First-principles data

PBE0@PBE gives monoclinic SnSi2O6 (space group No. 5) (shear strain of +3.6% between the [001] and [010] directions) a computed min. direct gap of 6.195 eV.
GW (G₀W₀@PBE) gives orthorhombic Ga2AlAs2Sb (space group No. 44) a computed min. direct gap of 1.198 eV.
DFT-PBE gives orthorhombic Ba2SnTiO6 (space group No. 38) ((001)-plane biaxial strain: +0.5%) a computed min. direct gap of 2.640 eV.
DFT-r2SCAN predicts that monoclinic YScSi2O7 (space group No. 5) (constrained to the YLuSi2O7 lattice) has a computed min. direct gap of 5.300 eV.